{"formula": "IrMnNbRu", "sg": "F-43m", "case": "(110) surface, 8.7 Å film", "xc": "SevenNet-l3i5 (machine-learned potential)", "surface energy [J/m2]": 1.96}
{"formula": "Al8InSr5", "sg": "R-3m", "case": "barium at the strontium position (Ba_Sr) (18-fold site), 1 in 20", "xc": "PBEsol", "density of states within about 0.4 eV of the Fermi level [states/eV per atom]": 0.474}